orthorhombic AlBNSb (#25) by PET-MAD-S 1.6 (machine-learned potential) → cell volume per atom 14.6 Å³/atom